transition-state theory on rev-vdW-DF2//r2SCAN+rVV10 predicts that the reaction [C5H7O2]* + Hf(MeCp)2Me(OMe) → Me* + [C5H7O2]Hf(MeCp)2(OMe)* (Hf(MeCp)2Me(OMe) = methoxo(methyl)bis(methylcyclopentadienyl)hafnium) at a full inhibitor layer of acetylacetone (enol) (bound by Hacac + OH* → C5H7O2* + H2O; 3.3 per nm²) on amorphous HfO2 surface with an OH density of 6.7 nm⁻² (1.19 nm² cell, gas at 10 Pa) (remark: not checked against measurements; an unconfirmed saddle; one patch of a glass that a learned potential made; with estimated vibrations) has an activation energy for reaction out of the adsorbed state from the Arrhenius equation at 250 °C of 2.16 eV, a log10 k_fwd (k_fwd in s⁻¹, adsorbed reactant) at 250 °C of -9.9 and a log10 of the site-normalized forward reaction rate in s⁻¹ at 250 °C, treating the reaction as irreversible of -19.2.
transition-state theory on rev-vdW-DF2//r2SCAN+rVV10 gives the reaction [C2H4S]H* + RuO4 → [C2H4S]ORuO2(OH)* at a full inhibitor layer of ethanethiol (bound by EtSH → C2H5S* + ½ H2; 6.1 per nm²) on Cu(111) (clean surface) (1.48 nm² cell, gas at 10 Pa) (remark: not checked against measurements; each molecule is taken to wait as the bound ion; the adsorbed precursor is ionized, so this holds only at about one per cell; with estimated vibrations) an activation energy for reaction out of the adsorbed state from the Arrhenius equation at 250 °C of 1.11 eV and a log10 k_fwd (k_fwd in s⁻¹, adsorbed reactant) at 250 °C of 0.9.
transition-state theory on optB88-vdW//r2SCAN+rVV10 predicts that the reaction HfCp(NMe2)3 → C11H22HfN3* + H* (by C-H scission; HfCp(NMe2)3 = (cyclopentadienyl)tris(dimethylamido)hafnium) at a full inhibitor layer of 3-hexyne (bound by hexyne → C6H9* + ½ H2; 3.2 per nm²) on bare Ru(0001) (1.57 nm² cell, gas at 10 Pa) (remark: not checked against measurements; with estimated vibrations) has an activation energy for reaction out of the adsorbed state from the Arrhenius equation at 250 °C of 1.84 eV, a log10 k_fwd (k_fwd in s⁻¹, adsorbed reactant) at 250 °C of -9.4 and a decadic logarithm of the reaction probability per incident molecule at 250 °C of -19.6.
transition-state theory on r2SCAN+rVV10 predicts that the reaction [C2H3O2]* + Mo(MeCp)(CO)2(NO) → [C2H3O2]Mo(MeCp)(CO)(NO)* + CO (Mo(MeCp)(CO)2(NO) = dicarbonyl(methylcyclopentadienyl)(nitrosyl)molybdenum) at a full inhibitor layer of acetic acid (bound by AcOH + NH2* → C2H3O2* + NH3; 4.3 per nm²) on amorphous Si3N4 with 4.3 NH2 and 4.3 NH per nm² (1.16 nm² cell, gas at 10 Pa) (remark: not checked against measurements; an unconfirmed saddle; its edge-sharing tetrahedra may be unusually reactive; one patch of a glass that a learned potential made; the slab has a lower form; with estimated vibrations) has an activation energy for reaction out of the adsorbed state from the Arrhenius equation at 250 °C of 1.96 eV, a log10 of the first-order pre-exponential factor for reaction of the adsorbed species in s⁻¹ at 250 °C of 12.4, a log10 k_fwd (k_fwd in s⁻¹, adsorbed reactant) at 250 °C of -6.6, a log10(k_rev/s⁻¹) at 250 °C of 7.5 and a decadic logarithm of the reaction probability per incident molecule at 250 °C of -17.0.
transition-state theory on r2SCAN+rVV10 gives the reaction [C4H9S]* + W(CO)6 → [C4H9S]W(CO)5* + CO at a full inhibitor layer of butanethiol (bound by BuSH → C4H9S* + ½ H2; 5.6 per nm²), less one molecule per cell, on clean (100) surface of TiN (1.78 nm² cell, gas at 10 Pa) (remark: not checked against measurements; a higher saddle may lie on the way; a structure isn't fully relaxed; an unconfirmed saddle; the reference layer relaxed to a lower form; with estimated vibrations) an activation energy for reaction out of the adsorbed state from the Arrhenius equation at 250 °C of 2.93 eV, a log10 of the first-order pre-exponential factor for reaction of the adsorbed species in s⁻¹ at 250 °C of 10.8 and a log10 k_fwd (k_fwd in s⁻¹, adsorbed reactant) at 250 °C of -17.4.
transition-state theory on ωB97M-V//r2SCAN+rVV10 gives the reaction O-H* + TaCl5 → O-TaCl4* + HCl on methylated amorphous SiO2 (a model of SiOCH), with 2.8 Si-CH3 and 1.4 OH per nm² (1.45 nm² cell, gas at 10 Pa) (remark: r2SCAN+rVV10 missed its lab check on sticking probabilities; one patch of a glass that a learned potential made; the slab may have a lower form) an activation energy for reaction out of the adsorbed state from the Arrhenius equation at 250 °C of 0.62 eV, a log10 k_fwd (k_fwd in s⁻¹, adsorbed reactant) at 250 °C of 6.8, a log10(k_rev/s⁻¹) at 250 °C of 8.2 and a decadic logarithm of the reaction probability per incident molecule at 250 °C of -1.7.
transition-state theory on optB88-vdW//r2SCAN+rVV10 predicts that the reaction Mo(CO)5* + H2 → Mo(CO)4(H2)* + CO on Si(100)-(2×1), with one H on each dimer atom, carrying the product of Mo(CO)6 → Mo(CO)5* + CO (1.18 nm² cell, gas at 10 Pa) (remark: not checked against measurements; a lower path may exist; the ligand could probably leave far faster unaided) has an activation energy for reaction out of the adsorbed state from the Arrhenius equation at 250 °C of 1.55 eV, a log10 k_fwd (k_fwd in s⁻¹, adsorbed reactant) at 250 °C of -2.7, a log10(k_rev/s⁻¹) at 250 °C of 8.5 and a decadic logarithm of the reaction probability per incident molecule at 250 °C of -14.7.
transition-state theory on ωB97M-V//r2SCAN+rVV10 gives the reaction [C2H3O2]H* + HfCl4 → [C2H3O2]HfCl3* + HCl at a full inhibitor layer of acetic acid (bound by AcOH + OH* → C2H3O2* + H2O; 3.9 per nm²) on amorphous Ta2O5 surface with an OH density of 4.7 nm⁻² (1.27 nm² cell, gas at 10 Pa) (remark: not checked against measurements; an unconfirmed saddle; one patch of a glass that a learned potential made; the slab has a lower form; with estimated vibrations) an activation energy for reaction out of the adsorbed state from the Arrhenius equation at 250 °C of 1.45 eV, a log10 k_fwd (k_fwd in s⁻¹, adsorbed reactant) at 250 °C of -0.9, a log10(k_rev/s⁻¹) at 250 °C of 8.4 and a decadic logarithm of the reaction probability per incident molecule at 250 °C of -0.1.